First-principles data

a-HfO$_2$ (6.7 OH/nm²), C atom (in C3H7Cl2Si; bonded to 3 H and C) of reacted Si(nPr)Cl3 (split into C3H7Cl2Si (on O) and Cl (on Hf)), coverage 0.84 per nm²
functional: r²SCAN+rVV10
remark: one small patch, and a learned potential made the glass; other products may be lower
bond length C-H: 1.09 Å
bond length C-C: 1.52 Å
height above the adsorbate-free surface's top heavy atom: 5.5 Å

the aqueous cleavage of the Si-O bond of Si(OH)2-O in the ring Si(OH)2O(SiH2O) (a cluster model of strained SiO2) by HF with H3O⁺, 3 further explicit waters, etchant at 1 mol/L, its parts already together, associative path
functional: PBE0-D3(BJ)/SMD//B3LYP-D4
remark: this method missed its lab check; the change with temperature is unreliable
log10 of the Eyring rate per bond in s⁻¹ (80 °C, 1 mol/L of preassociated etchant): 5.9

methyl-functionalized amorphous SiO$_2$ (model of SiOCH) with 2.8 Si-CH$_3$/nm² and 1.4 OH/nm², reaction O-H* + Ru(cymene)(chd) → O-Ru(chd)(cymene·H)* (Ru(cymene)(chd) = (1,3-cyclohexadiene)(p-cymene)ruthenium) at a full inhibitor layer of (dimethylamino)trimethylsilane (bound by SiMe3(NMe2) + H* → SiC3H9* + C2H7N; 0.7 per nm²), 1.45 nm² cell, gas at 10 Pa
functional: transition-state theory on HSE06-D3(BJ)//r²SCAN+rVV10
remark: not checked against measurements; an unconfirmed saddle; one patch of a glass that a learned potential made; the product can fall back, so it assumes a further step that takes 1 s; the slab may have a lower form; with estimated vibrations
log10 of the net rate per site in s⁻¹, ignoring competing reactions (150 °C): -25.3
log10 of the net rate per site in s⁻¹, ignoring competing reactions (250 °C): -23.6
log10 of the net rate per site in s⁻¹, ignoring competing reactions (350 °C): -22.4

(0001) surface of ruthenium, initially bare, with 5.3 chlorine atoms added per square nanometer, recoil ejection of Cl from the surface, kick along the outward normal to the Cl atom, which has 3 Cl-Ru bonds to the surface and is outermost, 0.76 nm² cell at 0 K, one trajectory after a recoil of 4.096 eV
functional: r²SCAN molecular dynamics
force pulling the Cl back (at 12.92 fs): 2.03 eV/Å
force pulling the Cl back (at 24.19 fs): 1.90 eV/Å
force pulling the Cl back (at 40.5 fs): 1.41 eV/Å
force pulling the Cl back (at 57.36 fs): 0.91 eV/Å
force pulling the Cl back (at 82.33 fs): 0.51 eV/Å

amorphous form of InGaZnO$_4$, O atom (bonded to 1 In, 1 Ga and 1 Zn; 2.84 Å from the defect) at an O vacancy (charge 0; the missing O was bonded to 3 In and 1 Zn; nearest metals In at 1.7 Å, Zn at 1.7 Å, In at 2.3 Å, In at 2.6 Å and Ga at 3.6 Å)
functional: HSE06 on r²SCAN geometries
remark: such values missed their lab check; a learned potential made the glass
quadrupole coupling C_Q of ¹⁷O: 5.33 MHz

clean Mo(110) surface, C atom (in C10H14CuO4; bonded to H and 2 C, and to Mo of the surface) of the adsorbed product of the step Cu(acac)2 → Cu(acac)* + acac*, coverage 0.89 per nm²
functional: r²SCAN ΔSCF on r²SCAN+rVV10 geometries
remark: not checked against measurements; the product may have lower forms
core-level C 1s binding-energy shift (relative to C bonded to 4 H in gaseous CH4, after adding the adsorbate-free surface's work function): -2.03 eV
initial-state part of the C 1s shift (relative to C bonded to 4 H in gaseous CH4, after adding the adsorbate-free surface's work function): 2.09 eV
final-state (screening) part of the C 1s shift (relative to C bonded to 4 H in gaseous CH4, after adding the adsorbate-free surface's work function): -4.12 eV

Hf$_2$Pt$_3$ in I4/mmm, no. 139, r2SCAN structure
functional: r²SCAN + spin-orbit coupling
remark: the lattice has imaginary phonons at 295 K in one or more functionals
ballistic conductance per area (across the (001) plane): 0.390 ×10¹⁵ S/m²
ballistic conductance per area (across the (100) plane): 0.579 ×10¹⁵ S/m²
ballistic conductance per area (across the (110) plane): 0.619 ×10¹⁵ S/m²
ballistic conductance per area (across the (101) plane): 0.575 ×10¹⁵ S/m²
ballistic conductance per area (across the (111) plane): 0.616 ×10¹⁵ S/m²

amorphous multicomponent oxide with In, Ga and Zn cations in a mole ratio of 5:1:3, In atom (with a share of the trapped electrons; neighbours O at 2.12, 2.14, 2.25 and 2.32 Å; nearest metal Zn at 2.62 Å; 3.66 Å from the defect) at interstitial H (charge -1; as a hydroxyl; nearest metals Zn at 2.4 Å, In at 2.6 Å, Zn at 2.6 Å, In at 2.7 Å and Zn at 2.9 Å)
functional: HSE06 on r²SCAN geometries
remark: such values missed their lab check, which had only other elements; a learned potential made the glass; it may ionize in a larger cell; metals trap two of the electrons, and in HSE06 such forms are almost never as stable as charge +1; includes a lasting rearrangement of the glass
quadrupole coupling C_Q of ¹¹⁵In: -356 MHz
field-gradient asymmetry η: 0.28

bare tetragonal W2N(001), of the β-Mo2N type, (dimethylamino)trimethylsilane adsorbed, 1.46 nm² cell
functional: optB88-vdW//r²SCAN+rVV10
remark: not checked against measurements; its electronic state is in doubt; the slab has a lower form
molecular adsorption energy (negative if bound): -1.49 eV

In-P bond oxidation by H$_2$O$_2$ + H$_3$O⁺ (aqueous, In(OH)$_2$(H$_2$O)-PH$_2$ cluster as a model for InP), 3 further explicit waters, etchant at 1 mol/L, its parts already together, multistep oxidation
functional: ωB97M-V/SMD//B3LYP-D4
remark: this method missed its lab check; probably too high, as this functional overestimates saddles with a long O-O bond; the metal has fewer neighbors than in many solids, so may react far more easily than its film; the metal may hold too few waters; ωB97M-V's barriers on metals are below measured ones
Gibbs energy barrier at 25 °C (largest rise from the reactants or any minimum reached first, even off the path): 116.5 kJ/mol
log10 of the Eyring rate per bond in s⁻¹ (25 °C, 1 mol/L of preassociated etchant): -7.6

antipolar orthorhombic (Pbca) HfO2 with Mg on 6.25% of the cation sites and compensating vacancies on 3.12% of the O sites, stress-free, one quasi-random Hf30Mg2O62 cell
functional: HSE06 on r²SCAN+rVV10 geometries
remark: not checked against measurements
highest filled level relative to the polar Pca21 phase's (aligned at the anions): -0.10 eV
lowest empty level relative to the polar Pca21 phase's (aligned at the anions): 0.09 eV

Cl/Pt(111) adlayer system with atomic Cl, 1.29 nm² cell
functional: rev-vdW-DF2
work function (10.1 per nm²): 6.40 eV
mean Bader charge per adsorbate (10.1 per nm²): -0.24 e
work function (10.9 per nm²): 6.11 eV
mean Bader charge per adsorbate (10.9 per nm²): -0.21 e
work function (14.8 per nm²): 5.45 eV
mean Bader charge per adsorbate (14.8 per nm²): -0.14 e

P2O5-SiO2 glass with an atomic ratio Si:P of 8:1 (model composition Si$_{32}$P$_4$O$_{74}$), one CO molecule, at one cell's lowest site, centred 3.05 Å from the nearest atom of the undisturbed glass, closest contact O to O 3.08 Å
functional: r²SCAN+rVV10
remark: not checked against measurements; the glass is a bond-switching model
solution energy (from the free gas, negative if bound): -0.30 eV
zero-point correction to the solution energy: 0.03 eV

RuAl in Pm-3m, step along [011] on the Al-ended (100) surface, unreconstructed, one layer high, from the vicinal (3 -1 1) surface with terraces 6.3 Å wide, second lowest-energy edge termination in PBEsol at midway chemical potentials, whose least coordinated atom is Al with 4 neighbours, with 1 more Al atom per period than the crystal and its terraces would have, for the Ru atom with 11 neighbours within 3.09 Å
functional: PBEsol
outward displacement from the bulk site (normal to the vicinal surface): 0.05 Å
mean change in its bond lengths from the bulk: -1.1 %
centre of its occupied d states (relative to the Fermi level): -2.63 eV

the reaction H2O* → OH* + H* on Rh(211)
functional: harmonic transition-state theory on optB88-vdW//rev-vdW-DF2
remark: the same calculation in rev-vdW-DF2 missed its lab check on barriers
log10 of the forward rate constant in s⁻¹ (200 °C): 6.6
log10 of the forward rate constant in s⁻¹ (300 °C): 7.5
log10 of the forward rate constant in s⁻¹ (400 °C): 8.2
log10 of the backward rate constant in s⁻¹ (300 °C, per site at unit coverages): 3.6
log10 of the reaction probability per collision from the gas (300 °C): -1.8

nitrided SiO2 on 4H-SiC(11-20), Si atom (bonded to 4 O at 1.58 to 1.61 Å; 2.0 Å into the amorphous SiO2 from the interface) in a stack
functional: HSE06 ΔSCF
remark: atoms' shifts narrowly missed their lab check; one small model of the interface; the frozen core made Si's shifts 12% too large in test molecules; includes this model's interface dipole
core-level Si 2p binding-energy shift (relative to the mean line inside the 4H-SiC): 2.23 eV